Computed values

| Formula | Space group | Method | Volume per atom [Å³/atom] |
|---|---|---|---|
| OsPaBa₂O₈ | #2 | r²SCAN | 18.6 |
| VWRu | P4/nmm | r²SCAN | 14.3 |